First-principles data

compound & symmetry & system & theory & remark & result \\
\hline
vacant O site with NH introduced, near the interface of amorphous Al$_{2}$O$_{3}$ on amorphous InGa$_{3}$Zn$_{2}$O$_{8}$ & - & distance from interface 1 into the amorphous Al$_{2}$O$_{3}$: 0.7 Å & HSE06 & one site in one model; a lower structure may be missing; includes a wider rearrangement of the stack; not checked against measurements & energy of the passivating reaction with atom exchange against N$_{2}$ and H$_{2}$ molecules (negative when exothermic), Fermi level mid-gap in amorphous InGa$_{3}$Zn$_{2}$O$_{8}$ 1.47 eV; ΔE for passivation by NH$_{3}$ with H$_{2}$ released, negative if exothermic, E$_{F}$ at mid-gap of a-InGa$_{3}$Zn$_{2}$O$_{8}$ 2.58 eV \\
MoBr adsorbed on Si-terminated Mo5Si3(110) & - & - & r²SCAN+rVV10//rev-vdW-DF2 & the same calculation in rev-vdW-DF2 missed its lab check & formation energy relative to Mo(s), HBr(g) and H$_{2}$(g) -0.85 eV \\
alpha-Al2O3 & R-3c & interstitial Fe, charge -1, spin 1/2, about C1 symmetry, nucleus: O with 3 Al at 1.73 to 1.87 Å, 2.77 Å from the atom with the most spin & HSE06 & this charge is never the stable one; the sign means little, as η is near 1 & electric quadrupole interaction constant eQV_zz/h of O-17 1.82 MHz; EFG asymmetry (V$_{xx}$ − V$_{yy}$)/V$_{zz}$ 0.99 \\
a-InZnO (In:Zn = 1:3) & - & O atom (bonded to 2 In and 2 Zn; 2.81 Å from the defect) at interstitial H (charge -1; as a hydroxyl; nearest metals Zn at 2.3 Å, Zn at 2.4 Å, In at 2.7 Å, Zn at 2.7 Å and Zn at 2.8 Å) & LAK on r²SCAN geometries & such values missed their lab check; a learned potential made the glass; it may ionize in a larger cell; metals trap two of the electrons, and in HSE06 such forms are almost never as stable as charge +1 & oxygen-17 quadrupolar coupling C_Q 1.75 MHz \\
non-crystalline InGaZnO$_{4}$ & - & O atom (bonded to 1 In, 1 Ga and 2 Zn; to 1 In, 1 Ga and 1 Zn without the defect; 3.15 Å from the defect) at interstitial H (charge -1; as a hydroxyl; nearest metals Zn at 2.2 Å, Ga at 2.4 Å, Ga at 2.6 Å, In at 2.7 Å and Ga at 3.1 Å) & LAK on r²SCAN geometries & such values missed their lab check; a learned potential made the glass; the structure isn't a minimum in HSE06; metals trap two of the electrons, and in HSE06 such forms are almost never as stable as charge +1; includes a lasting rearrangement of the glass; the sign means little, as η is near 1 & oxygen-17 quadrupolar coupling C_Q -2.61 MHz \\
heavily selenium-doped β-Ga$_{2}$O$_{3}$ (C2/m) with dopants occupying 2.78% of the oxygen sites (1.6×10²¹ atoms/cm³) & - & periodic array of neutral dopants, site beside 3 Ga (1 of them tetrahedral), at the undoped r2SCAN lattice, no spin-orbit coupling & HSE06 on r²SCAN geometries & this method missed its lab check; other states lie between the host-like edges & calculated E$_{g}$(doped) − E$_{g}$(undoped), taken between host-like band edges 0.244 eV \\
Ir substituted at the Ti position in non-crystalline Ti$_{35}$Al$_{15}$N$_{50}$ & - & mean across local environments, one per site & RPBE on r²SCAN geometries & not checked against measurements; a learned potential made the glass; some hops don't start from their lowest state; sites were chosen for an easy hop of the host's atom & migration barrier into a neighboring Ti vacancy 0.57 eV \\
H/Ge(110) surface, H-covered everywhere but the reaction site & - & reaction GeH3* → GeH* + H2(g) (elimination from an adsorbed fragment; the group's H leaves with one of its own H atoms) at two bonded surface atoms (Ge-GeH3 and Ge-H), surface supercell of 1.36 nm² & r²SCAN+rVV10 & the saddle covers only part of the step; the surface rearranged as it relaxed & d(H–H) at the TS (bond formed) 1.19 angstrom; R(Ge-H) in the transition-state geometry, shorter of the two bonds broken 1.65 angstrom; R(Ge-H) in the transition-state geometry, longer of the two bonds broken 1.75 angstrom; lower bound on the imaginary vibrational wavenumber of the transition state 943 cm^-1 \\